Calculated properties

## tetragonal rutile tin dioxide, Zn_{Sn}–Va_{O} center, charge +1, spin 1/2, about Cs symmetry, nucleus: Sn with 5 O at 1.95 to 2.04 Å, 3.93 Å from the atom with the most spin
HSE06 results
remark: the isotropic part lacks core polarization
principal ¹¹⁹Sn hyperfine coupling constant of smallest magnitude: 10.1 MHz
¹¹⁹Sn hyperfine A-tensor eigenvalue with the second-largest absolute value: 10.8 MHz
principal ¹¹⁹Sn hyperfine coupling constant of largest magnitude: 11.2 MHz

## Ruddlesden-Popper phase Ca5Zr4O13, stress-free
LDA results
remark: not checked against measurements
E − E(4 perovskite CaZrO3 + 1 rock-salt CaO): 277.1 meV per formula unit

## (001) SnF4, reaction Sn(NMe3)* + NMe3(g) → Sn(NMe3)2* at a top Sn atom (originally bonded to 6 F), 1.65 nm² cell
ωB97M-V//r2SCAN+rVV10 results
remark: not checked against measurements; a state may be metastable
ΔE_uptake of the ligand: 0.47 eV

## platinum (#225), point defect Br_{i}, most stable site, Br next to 4 Pt
r²SCAN results
remark: run without spin, though r2SCAN would give the crystal moments
Bader charge on Br: 0.24 e
bromine atomic volume V from Bader partitioning: 12.9 Å3

## antiparallel bilayer of CdI2-type ZnBr2 on ZrS2 midway between AbC AcB and AbC BaC stacking, sites lettered from the bottom, anions in capitals, strained to a common lattice
optB86b-vdW results
remark: not checked against measurements; sensitive to the choice of valence shells
total energy relative to the AbC AcB stacking: 16.87 meV per unit cell
interlayer distance between facing atomic planes: 3.220 angstrom

## Rh(hfac)(CO)2(ads) → Rh(CF3C(O)CC(CF3)O)(CO)2(ads) + H(ads) on Rh(211) bearing 5.6 Al atoms per square nanometre, 1.78 nm² cell, hfac: hexafluoroacetylacetonate
r2SCAN+rVV10//rev-vdW-DF2 results
remark: the same calculation in rev-vdW-DF2 missed its lab check on clean surfaces' barriers; the barrier may be too low, as DFT didn't follow the whole path; the slab's lower magnetic state isn't used; it binds differently on the clean surface
TS energy shift, covered minus clean surface, gas-referenced: -0.58 eV

## HZO (#7), point defect Ti_{Hf}, net spin 1 μB at charge -1 and 2 μB at charge -2
DD-r2SCAN results
remark: such barriers missed their lab check, and real ones can be far lower
Marcus-theory energy barrier to electron capture, initial charge -1: 0.00 eV

## molybdenum disilicide (#139), point defect Cr_{Mo}, rich limits set by the pure elements or spontaneous vacancies, ignoring other compounds
r²SCAN results
remark: not checked against measurements; may not be converged with the cell's size
Cr impurity formation energy in the Mo-rich limit, referenced to bulk Cr: 0.90 eV
Cr impurity formation energy in the Si-rich limit, referenced to bulk Cr: -0.51 eV

## amorphous Ga-Zn oxide (Ga:Zn = 1:5), O atom (bonded to 3 Ga; 3.53 Å from the defect) at interstitial H (charge -1; as a hydroxyl; nearest metals Ga at 2.3 Å, Zn at 2.6 Å, Zn at 2.7 Å, Ga at 2.7 Å and Ga at 3.4 Å)
r²SCAN results
remark: such values missed their lab check; a learned potential made the glass; metals trap two of the electrons, and in HSE06 such forms are almost never as stable as charge +1
¹⁷O QCC (C_Q): 5.08 MHz
asymmetry parameter η of the electric field gradient tensor: 0.60

## reaction Co(CH3CH(CH2)NC(CH3)NCH(CH3)CH3)* → Co* + CH3CH(CH2)NC(CH3)NCH(CH3)CH3* on Co/Si-terminated CoSi(100) precovered with 15.4 Si per nm², 1.56 nm² cell
optB88-vdW//rev-vdW-DF2 results
remark: the same calculation in rev-vdW-DF2 missed its lab check on clean surfaces' barriers; the surface itself rearranges; the layer is metastable; it binds differently on the clean surface; the clean surface's cell may differ in width
TS energy shift, covered minus clean surface, gas-referenced: -0.87 eV

## β-Si3N4 (P63/m), interstitial Rh, charge -2, spin 1/2, about C3h symmetry, nucleus: N with 3 Si at 1.73 to 1.78 Å and 1 Rh at 2.55 Å, 2.55 Å from the atom with the most spin, mean of 3 alike
HSE06 results
remark: this charge is never the stable one
principal component of A(¹⁴N) with the smallest absolute value: 13.4 MHz
¹⁴N A-tensor eigenvalue of intermediate magnitude: 13.6 MHz
¹⁴N HFC tensor principal value of greatest magnitude: 21.6 MHz
core spin-polarisation contribution to the ¹⁴N Fermi contact term: -2.52 MHz

## In_6/1T-HfS2 (monolayer), lowest flat-lying form
r2SCAN+rVV10 results
r_min(In-In) within the cluster: 3.02 angstrom
shortest interatomic distance to S in the surface: 2.70 angstrom
Bader net charge on the supported cluster (positive = electron-deficient): 2.53 e
net Hirshfeld spin moment of the cluster: 0.3 μB
adhesion energy relative to the free cluster frozen in its supported geometry (positive = bound): 5.38 eV

## c-indium oxide, W_{In}–Va_{In} center, charge +1, spin 1/2, on the In site with 6 O at a mean 2.18 Å and the In site with 6 O at a mean 2.19 Å, about C1 symmetry, nucleus: In with 6 O at 2.13 to 2.22 Å, 4.15 Å from the atom with the most spin
HSE06 results
remark: this charge is never the stable one; the isotropic part lacks core polarization
¹¹⁵In isotropic hyperfine constant: -17.6 MHz
axial hyperfine parameter b for indium-115 (with A∥ = a + 2b): 0.71 MHz

## zincblende gallium arsenide, Zn_{Ga}–Va_{As} center, charge -1, spin 1/2, about Cs symmetry, nucleus: Zn with 3 As at 2.39 to 2.40 Å, part of the defect, 4.12 Å from the atom with the most spin
r2SCAN on HSE06 geometries results
remark: this charge is never the stable one
⁶⁷Zn quadrupolar coupling constant C_Q: 53.0 MHz
Voronoi atomic spin population ρ: 0.004 electrons

## splitting of the Si–N linkage of Si(NH2)(OH)2-N(SiH3)2 (a molecular model of silicon nitride) by a pair of HF molecules in aqueous media, 3 further explicit waters, etchant at 1 mol/L, its parts already together, associative path
r2SCAN-D4/SMD//B3LYP-D4 results
remark: this method missed its lab check
ΔG(separated reactants → adduct IM3) at 25 °C: -44.8 kJ/mol
Gibbs free energy change at 25 °C from the separated reactants to transition state 4 (in which 3 H transfers occur): -21.8 kJ/mol
G_rel of the 4th intermediate (adduct, 25 °C, separated reactants as reference): -58.3 kJ/mol
ΔG(TS5, Si-N breaking) at 25 °C relative to separated reactants: -46.4 kJ/mol
ΔG_PC relative to isolated reactants (T = 25 °C): -95.9 kJ/mol

## gas-phase dissociative electron attachment e⁻ + Hf(allyl)(NMe2)3 → Hf(allyl)(NMe2)2⁻ + NMe2
ωB97M-V//ωB97X-D3(BJ) results
remark: not checked against measurements
thermodynamic threshold energy at 0 K: 3.13 eV

## the aqueous cleavage of the Zr-O bond of Zr(OSiH3)2(OH)-OSiH3 (a cluster model of a silicate of Zr) by H2O2 (keeping its O-O bond), 3 further explicit waters, etchant at 1 mol/L, a path on which the metal first binds the new group
ωB97M-V/C-PCM//B3LYP-D4 results
remark: this method missed its lab check; the change with temperature is unreliable; the metal has fewer neighbors than in many solids, so may react far more easily than its film; the metal may hold too few waters; ωB97M-V's barriers on metals are below measured ones; forms with a further bridge, which can be much lower, were left out
per-bond log10 TST rate (rate in s⁻¹) for 1 M etchant at T = 80 °C: 4.6

## monoclinic arsenic telluride, point defect K_{As}, on the 4i site with 3 Te neighbours at a mean 2.67 Å
HSE06 results
remark: a lower state may be missing; not converged with the cell's size; spin-orbit coupling matters here, and is left out; this method missed its lab check
(0/2-) level relative to the valence band maximum: 0.22 eV
(0/2-) level's depth below the conduction band minimum: 0.51 eV

## zircon-type hafnium silicate, La_{Hf}–Si_{Hf} center, charge -2, spin 1/2, about C1 symmetry, nucleus: O with 1 Si at 1.59 Å and 1 Hf at 2.09 Å, 2.66 Å from the atom with the most spin
HSE06 results
l = 1 component of the spin population in the atom's PAW sphere: 0.030 electrons

## amorphous Ga-Zn oxide (Ga:Zn = 1:1), O atom (bonded to 3 Ga at 1.87 to 1.92 Å), defect-free, quenched sample 3
r²SCAN results
remark: such values missed their lab check; a learned potential made the glass
¹⁷O QCC (C_Q): 5.95 MHz
asymmetry parameter η of the electric field gradient tensor: 0.40

## HF attack on cluster-modeled low-k organosilicate (Si(OH)3-CH3) in water with Si-C bond rupture, 2 further explicit waters, etchant at 1 mol/L, associative path
ωB97M-V/SMD//B3LYP-D4 results
remark: this method missed its lab check; the change with temperature is unreliable
overall free-energy barrier ΔG‡ (80 °C, largest climb from the reactants or any earlier minimum): 178.5 kJ/mol
per-bond log10 TST rate (rate in s⁻¹) for 1 M etchant at T = 80 °C: -13.5

## hydroxylated alpha-phase Al2O3 (0001) with 15.3 × 10¹⁴ bridging OH groups per cm², C atom (in a molecule with no bond to the surface; bonded to 2 H, N and C; one of 4 alike) of intact adsorbed SiH2(NEt2)2, coverage 0.73 per nm²
r2SCAN ΔSCF on r2SCAN+rVV10 geometries results
remark: its lab check passed, but had no case like this
C 1s BE (vs. E_vac of the adsorbate-free surface, one-point calibration to experiment): 290.08 eV

## Mg at the Σ7 (321)[-111] symmetric tilt grain boundary in fcc Ir, one solute atom per 0.83 nm²
GGA-PBEsol results
remark: only its sign in r2SCAN was checked against measurements
Rice-Wang change in work of separation per solute atom, solute left in its as-cleaved position (negative if embrittling): -0.26 eV

## wurtzite gallium nitride, In_{Ga}–Ga_{i} center, in its lowest form at each charge
HSE06 results
remark: not checked against measurements
ΔE^f (q = +3, E_F = E_v, hydrostatic, ΔV/V_0 = -1.5%): 409 meV
ΔE^f (q = +3, E_F = E_v, hydrostatic, ΔV/V_0 = +1.5%): -400 meV
E_form(ε_biax = -2%) − E_form(ε_biax = 0), (001) plane, q = +3, E_F = E_V: 1081 meV
E_form(ε_biax = +2%) − E_form(ε_biax = 0), (001) plane, q = +3, E_F = E_V: -599 meV
ΔE_form (-1% strain, uniaxial stress ∥ [100], q = +3, E_F at VBM, most stable orientation): 278 meV
ΔE_form (+1% strain, uniaxial stress ∥ [100], q = +3, E_F at VBM, most stable orientation): -89 meV

## C (Fd-3m), Be on C's site next to Sn on C's site, charge +1, spin 1/2, about Cs symmetry, nucleus: Sn with 6 C at 1.97 to 2.28 Å and 1 Be at 2.08 Å, part of the defect, 2.0 Å from the atom with the most spin
PBEsol on HSE06 geometries results
remark: the isotropic part lacks core polarization
Fermi contact term of the ¹¹⁹Sn hyperfine interaction: 318 MHz
¹¹⁹Sn dipolar hyperfine coupling T (A∥ = a_iso + 2T): -68.1 MHz

## the gas-phase dissociative ionization e⁻ + PH(NEt2)2 → P(NEt2)2 + H⁺ + 2 e⁻
B2GP-PLYP-D3(BJ)//ωB97X-D3(BJ) results
remark: not checked against measurements
thermodynamic threshold energy at 0 K: 16.68 eV

## β-gallium oxide, C_{O}–Va_{O} center, on the O site with 3 Ga neighbours at a mean 1.91 Å and the O site with 4 Ga neighbours at a mean 2.01 Å, net spin 0 μB at charge 0 and 1 μB at charge -1
DD-r2SCAN results
remark: one charge is never the lowest (negative U); the host also self-traps holes; such values missed their lab check
vertical photoluminescence energy for hole capture at charge -1: 2.76 eV

## amorphous In-Ga-Zn-O (In:Ga:Zn = 2:3:1), Ga atom (bonded to 4 O; 3.21 Å from the defect) at interstitial H (charge +1; as a hydroxyl; nearest metals Ga at 2.4 Å, Ga at 2.5 Å, Ga at 3.2 Å, Ga at 3.2 Å and In at 3.5 Å)
r²SCAN results
remark: such values missed their lab check; a learned potential made the glass; includes a lasting rearrangement of the glass
⁷¹Ga QCC (C_Q): 24.0 MHz
asymmetry parameter η of the electric field gradient tensor: 0.39

## amorphous In-Ga-Zn oxide (In:Ga:Zn = 1:3:6), O atom (bonded to 1 Ga and 3 Zn; 2.99 Å from the defect) at interstitial H (charge -1; as a hydroxyl; nearest metals Zn at 2.3 Å, Zn at 2.5 Å, Ga at 2.6 Å, Ga at 2.6 Å and Zn at 2.7 Å)
LAK on r2SCAN geometries results
remark: such values missed their lab check; a learned potential made the glass; it may ionize in a larger cell; metals trap two of the electrons, and in HSE06 such forms are almost never as stable as charge +1
¹⁷O QCC (C_Q): 2.49 MHz

## the aqueous cleavage of the Si-B bond of SiH2(OH)-BH3⁻ (a cluster model of boron-doped silicon) by water (helped by NH3), 3 further explicit waters, etchant at 1 mol/L, direct path with no adduct
ωB97M-V/SMD//B3LYP-D4 results
remark: this method missed its lab check
reactant complex (RC) electronic energy relative to infinitely separated reactants: -34.4 kJ/mol
electronic energy of the first transition state relative to the separated reactants (2 H transfers): 97.8 kJ/mol
intermediate (bond intact) ΔE_el vs. infinitely separated reactants: -0.4 kJ/mol
electronic energy of the second transition state relative to the separated reactants (Si-O forms, Si-B breaks and 2 H transfers): 3.5 kJ/mol
E_el(product complex) − E_el(separated reactants): -129.4 kJ/mol

## HCHO adsorbed on the Mo(110) surface precovered with 6.2 × 10^14 I atoms/cm², 1.12 nm² cell
rev-vdW-DF2 results
shortest adsorbate-to-substrate C–Mo bond distance: 2.18 angstrom
shortest adsorbate-to-substrate O–Mo bond distance: 2.13 angstrom
adsorbate C–H bond length: 1.10 angstrom
adsorbate C–O bond length: 1.43 angstrom

## parallel bilayer of GaSe-type AlSe on ZrS2 in AbC CaaC stacking, sites lettered from the bottom, anions in capitals, strained to a common lattice
rev-vdW-DF2 results
remark: not checked against measurements; sensitive to the choice of valence shells
energy relative to AbC AbbA stacking: 72.04 meV per unit cell
interlayer distance between facing atomic planes: 3.628 angstrom